Simulation summary

[LAK on r²SCAN geometries] a-InGaZnO4 model prepared by cooling at 3 K/ps, O atom (bonded to 2 In and 1 Ga; to 2 In and 2 Ga without the defect; 3.07 Å from the defect) at an O vacancy holding one H (charge +1; as H on metal; the missing O was bonded to 1 In, 1 Ga and 2 Zn; nearest metals Zn at 1.7 Å, Zn at 1.8 Å, Ga at 2.1 Å, In at 3.0 Å and Zn at 3.2 Å) (remark: such values missed their lab check; a learned potential made the glass; includes a lasting rearrangement of the glass): ¹⁷O quadrupole coupling constant (C_Q) = -3.95 MHz
[DFT-LDA] polar Pca2₁ phase of ZrO2 with 6.25 cat.% La and compensating vacancies on 1.56% of O sites, ε_biax = -2%, (111) film, one Zr30La2O63 SQS, monodomain, axes: 1 long, 3 along P (P = 0 in fluorite) (remark: not checked against measurements): C11 = 393 GPa, C22 = 374 GPa, C33 = 373 GPa, C23 = 136 GPa, C13 = 149 GPa, C12 = 175 GPa
[PBEsol on HSE06 geometries] α-quartz silica, Au_Si center, charge 0, spin 1/2, about C1 symmetry, nucleus: O with 2 Si at 1.61 to 1.62 Å, 6.05 Å from the atom with the most spin: isotropic ¹⁷O hyperfine constant A_iso = -0.11 MHz, ¹⁷O dipolar hyperfine coupling T (A∥ = a_iso + 2T) = -5.60 MHz, ¹⁷O nuclear quadrupole coupling e²Qq/h = -4.49 MHz, site spin magnetisation (Voronoi-cell integration) = 0.033 electrons
[PBE0-D3(BJ)/SMD//B3LYP-D4 with no outer waters] reaction [Ni(H2O)6]²⁺ + HS⁻ ⇌ [Ni(HS)(H2O)5]⁺ + H2O in aqueous solution, ligand, in any protonation state: sulfide (remark: the same calculation in ωB97M-V/SMD missed its lab check; the method's mean absolute error on like measurements is 8.8 log units): log K for binding at 25 °C = 11.9
[RPBE//rev-vdW-DF2] the reaction CH4* → CH3* + H* on Al/Ni-terminated NiAl(110) precovered with 12.8 Al per nm², 0.94 nm² cell: transition-state energy relative to the adsorbed reactant = 1.67 eV, apparent activation energy relative to the gas-phase reactant = 1.71 eV, coverage-induced shift of the transition-state energy from its clean-surface value, both relative to the gas phase = 0.00 eV
[harmonic transition-state theory on rev-vdW-DF2] reaction Rh(acac)3* → Rh(CH3C(O)CHC(CH2)O)(acac)2* + H* on Rh(111) precovered with 5.7 CO per nm², 1.57 nm² cell, acac: acetylacetonate (remark: this method missed its lab check on clean surfaces' barriers; may be too fast, as any rise to the separated fragments isn't counted): lg(k_fwd/s⁻¹) at 200 °C = 9.8, lg(k_fwd/s⁻¹) at 300 °C = 10.4, lg(k_fwd/s⁻¹) at 400 °C = 10.8
[PBE0-D3(BJ)/SMD//B3LYP-D4] HF2⁻-induced splitting of Al(OH)2(H2O)-NHAl(OH)2(H2O) (AlN model cluster) at its Al–N bond under aqueous conditions, 1 M etchant, 3 more waters treated explicitly, bond from the metal to the incoming group forms first (remark: this method missed its lab check; includes the metal's uptake of water; the metal may hold too few waters; forms with a further bridge, which can be much lower, were left out): G(product complex) − G(separated reactants) at 25 °C = -98.9 kJ/mol
[r2SCAN meta-GGA] Al7InN8 (space group No. 8), Br_N center, ordered-alloy cell, site 2a, Al coordination number 4, mean interatomic distance to these Al atoms 1.94 Å: nearest-neighbour Br–Al distance, charge state +2 = 2.40 Å, displacement of Br from the lattice site in charge state +2 = 0.09 Å
[PBEsol + non-self-consistent spin-orbit coupling on rescaled r²SCAN geometries] gold (space group No. 225), freestanding 1.75-nm-thick (110)-oriented thin film, at 300 K, for charge transport in the [1-10] direction in a slab of 12 atomic planes (remark: not checked against measurements): ballistic conductance per unit width for a Fermi level shift of -0.2 eV = 20.0 G₀/nm, ballistic conductance per unit width for a Fermi level shift of -0.1 eV = 21.0 G₀/nm, ballistic conductance per unit width for a Fermi level shift of +0.1 eV = 21.2 G₀/nm, ballistic conductance per unit width for a Fermi level shift of +0.2 eV = 20.9 G₀/nm
[RPBE on rescaled r²SCAN geometries] osmium (space group No. 194), freestanding 3.02-nm-thick (0001)-oriented thin film, at 300 K, for charge transport in the [11-20] direction in a slab of 14 atomic planes (remark: not checked against measurements): ballistic conductance per unit width for a Fermi level shift of -0.2 eV = 48.7 G₀/nm, ballistic conductance per unit width for a Fermi level shift of -0.1 eV = 47.2 G₀/nm, ballistic conductance per unit width for a Fermi level shift of +0.1 eV = 48.8 G₀/nm, ballistic conductance per unit width for a Fermi level shift of +0.2 eV = 50.4 G₀/nm
[HSE06 (relaxed in HSE06)] fluorine incorporated in place of oxygen in an amorphous oxide of In, Ga and Zn in the atomic ratio 3:1:2, O site coordinated by one Ga (1.85 Å), two Zn (2.02, 2.05 Å) and one In (2.11 Å) in the pristine host, Fermi level at CBM, relative to ½F2 and ½O2 (remark: a learned potential made the glass; not checked against measurements; one site in one model): formation energy at charge +1 = -0.80 eV
[rev-vdW-DF2] reaction hfac* + O* → CF3C(O)CC(CF3)O* + OH* on Cu(111), hfac: hexafluoroacetylacetonate (remark: not checked against measurements): ΔrE for separately adsorbed species = -0.19 eV